Relaxed structures from a DFT study of S on C's site at the C core of the 30° Shockley partial in SiC (F-43m)

They can include metastable forms and reference structures, such as a clean host or a free molecule. Learned potentials proposed many of the starting structures, and made any amorphous part.

The defect in the dipole's cell (C287SSi288, charge -2), relaxed in r2SCAN:
576
Lattice="16.4965 -15.1155 0.7512 15.6266 15.1155 -0.6638 0 0 12.3218" pbc="T T T"
C 9.611 7.233 -0.28
C 13.23 4.715 -0.151
Si 20.344 5.35 -0.17
C 20.327 7.232 -0.172
Si 11.406 7.856 -0.195
Si 22.097 7.868 -0.227
C 11.425 9.75 -0.173
C 18.578 4.718 -0.13
Si 15.008 5.34 -0.129
C 14.992 7.228 -0.137
Si 16.77 7.853 -0.131
C 16.777 9.742 -0.103
Si 13.218 10.37 -0.11
Si 18.554 10.368 -0.122
C 18.585 12.258 -0.063
Si 11.663 0.307 0.026
C 13.265 12.262 -0.036
Si 15.062 12.897 -0.015
C 9.93 -0.347 0.067
Si 9.978 -2.227 0.224
Si 20.634 -2.186 0.174
C 22.522 -5.333 0.311
C 24.323 -2.76 0.33
Si 8.247 -4.776 0.365
Si 24.314 -4.681 0.382
C 8.232 -2.907 0.361
C 6.464 -5.377 0.458
Si 4.736 -2.227 0.548
Si 26.146 -2.175 0.651
C 4.793 -0.327 0.659
Si 3.059 0.315 0.727
C 31.668 -0.322 0.849
Si 29.918 0.317 0.9
C 3.236 2.211 0.914
C 26.301 -0.286 0.954
Si 5.052 2.852 0.952
C 5.097 4.732 1.048
Si 26.523 2.894 1.137
C 26.549 4.764 1.169
Si 6.911 5.322 1.177
Si 8.713 7.872 1.235
C 8.794 2.174 1.313
C 24.753 2.348 1.255
C 10.532 4.714 1.321
Si 22.998 5.389 1.286
C 22.988 7.258 1.296
Si 10.597 2.832 1.379
Si 21.274 2.845 1.396
C 15.909 4.712 1.42
C 21.239 4.731 1.362
Si 12.325 5.338 1.374
Si 17.682 5.337 1.411
C 12.308 7.229 1.359
C 17.66 7.224 1.405
Si 19.434 7.846 1.38
Si 14.096 7.851 1.401
C 14.107 9.743 1.43
C 19.426 9.728 1.406
Si 15.893 10.369 1.448
C 23.089 -0.31 1.486
Si 19.607 0.319 1.544
C 14.191 2.197 1.464
C 19.521 2.206 1.458
Si 15.962 2.825 1.465
C 15.931 12.261 1.512
Si 17.717 12.898 1.501
C 12.545 -0.325 1.598
C 17.853 -0.317 1.576
Si 14.299 0.309 1.568
Si 9.207 0.373 1.577
Si 24.725 0.528 1.59
C 14.397 -12.902 1.695
Si 16.18 -12.269 1.675
C 16.231 -10.38 1.733
Si 18.019 -9.75 1.743
Si 16.229 -4.718 1.737
C 16.182 -2.834 1.683
Si 12.625 -2.21 1.695
Si 17.951 -2.204 1.679
Si 12.694 -9.736 1.781
C 12.697 -7.857 1.798
C 18.035 -7.862 1.765
Si 14.472 -7.229 1.767
Si 19.824 -7.235 1.798
C 14.454 -5.348 1.751
C 19.815 -5.345 1.778
Si 10.9 -4.735 1.809
Si 21.603 -4.713 1.824
C 10.865 -2.855 1.763
C 21.56 -2.823 1.759
Si 23.335 -2.162 1.782
C 23.419 -7.884 1.913
Si 9.143 -7.247 1.89
C 9.13 -5.376 1.9
C 25.221 -5.33 1.96
Si 5.569 -4.785 2.023
Si 7.363 -2.499 1.952
Si 27.026 -4.729 2.108
C 5.573 -2.903 2.068
C 27.064 -2.834 2.186
Si 28.879 -2.218 2.263
S 7.377 -0.406 2.324
C 2.182 -0.319 2.276
Si 0.43 0.316 2.324
Si 5.473 0.402 2.253
C 29.023 -0.323 2.418
Si 27.291 0.322 2.504
C 5.921 2.211 2.521
C 27.377 2.224 2.646
Si 25.664 5.385 2.73
Si 7.806 2.751 2.785
Si 23.891 2.948 2.823
C 7.806 4.664 2.757
C 23.88 4.8 2.814
Si 9.605 5.322 2.835
C 9.608 7.228 2.802
C 22.167 2.226 2.936
C 13.227 4.711 2.929
Si 20.344 5.348 2.911
C 14.99 7.225 2.944
C 20.327 7.229 2.908
Si 11.402 7.854 2.886
Si 22.098 7.859 2.857
C 11.421 9.751 2.909
Si 22.223 0.332 3.035
C 11.502 2.183 2.96
C 16.864 2.199 3.016
Si 13.279 2.824 2.985
Si 18.622 2.832 2.993
C 18.579 4.717 2.95
Si 15.006 5.338 2.952
Si 16.769 7.851 2.951
C 16.774 9.74 2.978
Si 13.214 10.37 2.973
Si 18.551 10.364 2.965
C 13.256 12.263 3.047
C 18.581 12.256 3.02
C 15.204 -0.321 3.118
C 20.491 -0.31 3.111
Si 11.665 0.296 3.142
Si 16.953 0.313 3.102
Si 15.052 12.897 3.067
C 17.052 -12.903 3.204
Si 18.847 -12.27 3.216
C 13.521 -2.842 3.239
C 18.86 -2.833 3.243
Si 15.281 -2.204 3.21
C 9.918 -0.355 3.218
Si 13.526 -12.265 3.254
C 13.569 -10.377 3.305
C 18.904 -10.381 3.283
Si 20.7 -9.754 3.337
Si 15.348 -9.746 3.283
C 15.359 -7.862 3.303
Si 11.808 -7.235 3.349
Si 17.139 -7.231 3.302
C 11.794 -5.361 3.338
C 17.126 -5.347 3.286
Si 13.56 -4.721 3.292
Si 18.905 -4.716 3.301
Si 9.99 -2.242 3.315
Si 20.631 -2.193 3.259
C 10.037 -7.868 3.408
C 20.722 -7.862 3.353
Si 22.517 -7.236 3.426
C 22.524 -5.33 3.392
C 24.332 -2.751 3.406
C 6.466 -5.385 3.544
Si 8.255 -4.796 3.483
Si 24.316 -4.677 3.462
C 8.242 -2.925 3.505
Si 4.731 -2.238 3.654
Si 26.175 -2.187 3.728
C 4.794 -0.333 3.802
C 31.647 -0.322 3.934
Si 3.049 0.314 3.863
C 26.416 -0.319 4.046
Si 29.898 0.317 3.989
Si 24.771 0.526 3.953
C 3.228 2.21 4.005
Si 5.043 2.842 4.077
C 5.094 4.726 4.139
Si 26.537 2.9 4.221
C 26.554 4.767 4.25
C 24.782 2.341 4.34
Si 6.907 5.32 4.264
Si 8.71 7.87 4.316
C 8.751 2.115 4.401
C 10.519 4.688 4.401
C 21.238 4.729 4.443
Si 22.996 5.386 4.375
C 12.302 7.22 4.439
C 22.989 7.251 4.38
C 14.196 2.195 4.543
C 19.517 2.206 4.539
Si 10.563 2.787 4.463
Si 15.964 2.824 4.545
Si 21.27 2.845 4.48
C 15.91 4.712 4.5
Si 12.315 5.324 4.454
Si 17.683 5.337 4.492
C 17.661 7.223 4.485
Si 14.093 7.846 4.481
Si 19.435 7.847 4.461
C 14.103 9.738 4.509
C 19.43 9.729 4.487
Si 15.888 10.365 4.529
C 23.198 -0.274 4.592
Si 14.317 0.308 4.646
Si 19.596 0.318 4.634
C 15.923 12.257 4.59
Si 17.704 12.894 4.585
C 12.578 -0.333 4.676
C 17.847 -0.318 4.66
C 14.389 -12.902 4.777
Si 16.174 -12.268 4.758
C 16.228 -10.379 4.814
Si 18.017 -9.748 4.826
C 18.035 -7.86 4.846
Si 14.473 -7.229 4.848
C 14.455 -5.348 4.834
Si 16.229 -4.719 4.818
C 10.884 -2.871 4.84
C 16.182 -2.835 4.766
C 21.577 -2.81 4.839
Si 12.638 -2.218 4.776
Si 17.95 -2.204 4.761
Si 8.943 0.242 4.795
Si 12.697 -9.734 4.862
C 12.698 -7.857 4.88
Si 19.825 -7.232 4.881
C 19.819 -5.341 4.859
Si 10.91 -4.749 4.888
Si 21.609 -4.706 4.905
Si 23.364 -2.144 4.87
C 23.416 -7.886 4.993
Si 9.15 -7.272 4.969
C 9.152 -5.419 4.978
C 25.219 -5.331 5.04
Si 5.577 -4.77 5.108
Si 7.349 -2.315 5.113
Si 27.023 -4.731 5.194
C 5.576 -2.897 5.157
C 27.057 -2.836 5.28
Si 28.87 -2.212 5.352
C 2.148 -0.325 5.362
Si 0.414 0.318 5.405
Si 5.701 0.295 5.401
C 28.996 -0.316 5.52
Si 27.243 0.336 5.603
C 5.946 2.18 5.608
C 7.335 -0.498 5.67
C 27.375 2.229 5.733
C 7.808 4.667 5.837
Si 25.662 5.378 5.814
Si 7.8 2.751 5.865
Si 23.896 2.904 5.893
C 23.885 4.775 5.891
Si 9.605 5.319 5.913
C 9.609 7.227 5.881
Si 22.097 7.86 5.936
C 11.507 2.18 6.034
C 22.163 2.226 6.012
C 13.227 4.71 6.009
C 18.578 4.716 6.031
Si 15.006 5.337 6.032
Si 20.343 5.348 5.991
C 14.99 7.225 6.024
C 20.327 7.227 5.989
Si 11.403 7.851 5.966
Si 16.768 7.851 6.03
C 11.422 9.747 5.988
Si 18.549 10.364 6.043
Si 22.258 0.343 6.099
C 16.864 2.199 6.098
Si 13.279 2.824 6.06
Si 18.622 2.832 6.075
C 16.772 9.738 6.058
Si 13.215 10.367 6.052
C 18.567 12.25 6.099
C 13.259 12.259 6.125
Si 15.052 12.896 6.149
C 15.202 -0.321 6.206
C 20.507 -0.304 6.175
Si 11.682 0.295 6.192
Si 16.951 0.313 6.186
C 17.045 -12.902 6.286
Si 13.523 -12.265 6.339
Si 18.842 -12.267 6.304
C 13.523 -2.843 6.325
C 18.863 -2.83 6.322
Si 15.281 -2.204 6.295
Si 20.634 -2.187 6.335
C 9.985 -0.372 6.25
C 13.568 -10.377 6.387
C 18.901 -10.379 6.365
Si 20.699 -9.758 6.424
Si 15.346 -9.746 6.365
C 15.359 -7.861 6.385
C 20.721 -7.865 6.436
Si 11.808 -7.237 6.434
Si 17.139 -7.23 6.383
C 11.794 -5.362 6.425
C 17.127 -5.347 6.367
Si 13.561 -4.722 6.375
Si 18.906 -4.715 6.382
Si 10.003 -2.258 6.384
C 10.037 -7.873 6.496
Si 22.516 -7.239 6.507
C 22.521 -5.333 6.473
Si 8.266 -4.825 6.534
Si 24.313 -4.681 6.544
C 8.285 -3.005 6.526
C 24.322 -2.76 6.491
C 6.469 -5.39 6.619
Si 4.708 -2.227 6.726
Si 26.145 -2.175 6.812
C 4.728 -0.334 6.851
Si 3.035 0.319 6.927
C 31.649 -0.323 7.015
C 26.301 -0.286 7.115
Si 29.907 0.318 7.063
C 3.227 2.212 7.083
Si 5.058 2.815 7.15
C 5.098 4.712 7.221
Si 26.523 2.892 7.301
C 26.549 4.762 7.335
Si 6.909 5.316 7.344
C 7.373 -0.51 7.428
C 24.753 2.347 7.417
Si 22.998 5.387 7.447
Si 8.711 7.87 7.396
C 8.79 2.14 7.465
Si 10.576 2.804 7.536
C 10.529 4.7 7.479
C 21.24 4.729 7.523
Si 12.32 5.331 7.534
C 12.306 7.225 7.519
C 22.99 7.253 7.458
Si 19.437 7.852 7.54
C 23.088 -0.31 7.647
C 14.192 2.196 7.623
C 19.521 2.206 7.62
Si 15.962 2.825 7.626
Si 21.275 2.845 7.558
C 15.909 4.713 7.58
Si 17.683 5.339 7.572
C 17.662 7.225 7.565
Si 14.094 7.848 7.562
C 14.104 9.741 7.591
C 19.434 9.733 7.563
Si 15.89 10.367 7.609
C 17.855 -0.317 7.74
Si 9.019 0.259 7.71
Si 14.303 0.308 7.731
Si 19.608 0.319 7.707
C 15.924 12.258 7.673
Si 17.708 12.897 7.665
Si 16.173 -12.267 7.84
C 16.184 -2.834 7.848
Si 17.952 -2.203 7.842
C 12.556 -0.327 7.76
Si 24.725 0.527 7.753
C 14.391 -12.902 7.858
C 16.228 -10.379 7.896
Si 12.694 -9.736 7.944
Si 18.015 -9.748 7.908
C 18.033 -7.86 7.928
Si 14.472 -7.23 7.93
C 14.455 -5.348 7.917
C 19.814 -5.345 7.94
Si 16.23 -4.718 7.9
C 10.879 -2.863 7.928
C 21.56 -2.823 7.92
Si 12.63 -2.212 7.859
Si 23.335 -2.162 7.943
C 12.697 -7.858 7.963
Si 19.823 -7.234 7.962
Si 10.903 -4.741 7.973
Si 21.602 -4.713 7.986
Si 7.377 -2.311 8.014
C 23.417 -7.887 8.073
Si 9.148 -7.26 8.056
C 9.143 -5.404 8.064
C 25.22 -5.332 8.12
Si 5.583 -4.757 8.178
C 5.593 -2.886 8.212
Si 27.024 -4.731 8.269
C 27.062 -2.835 8.348
Si 5.804 0.254 8.33
Si 28.877 -2.219 8.426
C 2.149 -0.324 8.44
Si 0.416 0.318 8.489
C 29.019 -0.323 8.583
Si 27.289 0.322 8.668
C 5.991 2.147 8.676
C 27.376 2.223 8.81
Si 7.826 2.746 8.934
C 7.816 4.666 8.914
Si 25.664 5.388 8.897
Si 23.891 2.949 8.985
C 23.88 4.802 8.977
Si 9.61 5.323 8.992
C 9.611 7.23 8.961
Si 11.404 7.855 9.046
Si 22.099 7.871 9.014
C 11.5 2.188 9.114
C 22.167 2.227 9.098
Si 13.275 2.823 9.141
C 13.228 4.711 9.09
C 18.58 4.718 9.111
Si 15.007 5.338 9.112
Si 20.345 5.352 9.071
C 14.992 7.226 9.104
C 20.329 7.233 9.068
Si 16.771 7.853 9.11
C 16.778 9.741 9.137
C 11.421 9.752 9.069
Si 13.215 10.371 9.134
Si 18.557 10.37 9.12
Si 22.224 0.333 9.197
C 16.863 2.2 9.177
Si 18.622 2.833 9.154
C 13.257 12.263 9.209
C 18.588 12.257 9.172
Si 15.053 12.897 9.23
C 9.87 -0.346 9.312
C 15.2 -0.32 9.283
C 20.492 -0.309 9.273
Si 11.62 0.302 9.264
Si 16.951 0.314 9.265
C 17.047 -12.902 9.366
Si 13.524 -12.265 9.418
Si 18.847 -12.269 9.38
C 18.902 -10.38 9.446
Si 15.346 -9.746 9.446
C 17.127 -5.347 9.449
C 13.519 -2.84 9.405
C 18.861 -2.832 9.406
Si 15.279 -2.203 9.375
Si 20.631 -2.193 9.421
C 13.568 -10.377 9.468
Si 20.702 -9.762 9.5
C 15.359 -7.861 9.466
C 20.722 -7.866 9.514
Si 11.808 -7.232 9.515
Si 17.138 -7.23 9.464
C 11.793 -5.356 9.506
Si 13.559 -4.719 9.456
Si 18.905 -4.715 9.462
Si 9.965 -2.224 9.454
C 10.037 -7.864 9.579
Si 22.517 -7.238 9.587
C 22.524 -5.331 9.552
Si 8.242 -4.754 9.599
Si 24.316 -4.678 9.623
C 8.227 -2.887 9.578
C 24.331 -2.751 9.567
C 6.466 -5.374 9.697
Si 4.748 -2.221 9.791
Si 26.174 -2.188 9.89
C 4.833 -0.335 9.878
Si 3.097 0.311 9.965
C 31.644 -0.322 10.099
Si 24.771 0.527 10.116
C 26.415 -0.319 10.209
Si 29.897 0.317 10.154
C 3.245 2.206 10.153
Si 5.075 2.804 10.211
C 5.104 4.708 10.291
Si 26.536 2.902 10.384
C 26.554 4.77 10.414
Si 6.913 5.316 10.418
C 24.782 2.342 10.502
Si 22.996 5.394 10.535
C 22.988 7.262 10.539
Si 8.712 7.871 10.475
C 8.787 2.157 10.55
Si 10.572 2.809 10.618
Si 21.271 2.848 10.641
C 10.53 4.704 10.561
C 21.238 4.733 10.604
Si 12.321 5.333 10.614
C 12.308 7.227 10.599
C 17.663 7.226 10.646
Si 14.097 7.85 10.641
Si 19.437 7.853 10.62
C 19.434 9.735 10.645
C 14.191 2.198 10.703
C 19.517 2.207 10.7
Si 15.962 2.825 10.706
C 15.91 4.713 10.66
Si 17.684 5.34 10.652
C 14.108 9.742 10.67
Si 15.894 10.368 10.687
C 15.934 12.26 10.75
Si 17.722 12.895 10.735
C 12.539 -0.324 10.822
C 17.846 -0.317 10.822
C 23.198 -0.274 10.753
Si 8.932 0.275 10.825
Si 14.295 0.31 10.801
Si 19.595 0.32 10.795
C 14.389 -12.902 10.939
Si 16.174 -12.268 10.918
C 16.181 -2.834 10.928
Si 12.618 -2.209 10.933
Si 17.949 -2.203 10.923
C 16.228 -10.379 10.976
Si 12.697 -9.732 11.025
Si 18.017 -9.748 10.986
C 12.698 -7.855 11.043
C 18.035 -7.859 11.007
Si 14.473 -7.228 11.01
Si 19.825 -7.231 11.04
C 14.454 -5.347 10.997
C 19.819 -5.34 11.019
Si 10.898 -4.728 11.047
Si 16.229 -4.718 10.98
C 10.858 -2.848 10.999
C 21.577 -2.81 11
Si 23.364 -2.144 11.031
Si 9.141 -7.241 11.128
C 9.13 -5.37 11.128
Si 21.609 -4.706 11.066
Si 7.348 -2.238 11.146
C 7.353 -0.459 11.094
C 23.418 -7.886 11.152
C 25.219 -5.33 11.201
Si 5.58 -4.751 11.259
C 5.586 -2.884 11.304
Si 27.024 -4.73 11.354
C 27.058 -2.835 11.441
Si 28.872 -2.212 11.513
C 2.183 -0.323 11.494
Si 5.795 0.283 11.454
Si 0.436 0.316 11.555
C 28.998 -0.316 11.683
Si 27.244 0.335 11.766
C 5.969 2.179 11.767
C 27.376 2.229 11.894
Si 7.811 2.756 12.002
C 7.814 4.673 11.997
Si 25.66 5.388 11.973
Si 23.896 2.908 12.053
C 23.884 4.78 12.051
Si 9.609 5.328 12.07
C 11.508 2.193 12.196
C 22.164 2.228 12.173
Si 13.281 2.829 12.222
Si 18.621 2.833 12.235
C 20.507 -0.303 12.336
Si 16.945 0.314 12.344
Si 22.258 0.344 12.259
C 16.862 2.2 12.258
C 17.055 -12.903 12.442
Si 18.852 -12.271 12.448
C 15.19 -0.319 12.361
Si 13.524 -12.265 12.5
C 13.569 -10.377 12.548
C 18.905 -10.382 12.522
Si 15.347 -9.746 12.526
C 15.36 -7.861 12.545
Si 17.14 -7.23 12.544
C 17.128 -5.346 12.527
Si 13.556 -4.718 12.534
Si 18.907 -4.714 12.542
C 13.513 -2.837 12.481
C 18.863 -2.83 12.483
Si 15.274 -2.202 12.453
Si 20.703 -9.757 12.569
C 20.722 -7.864 12.59
Si 11.805 -7.229 12.592
C 11.786 -5.353 12.581
C 10.031 -7.856 12.652
Si 22.517 -7.238 12.665
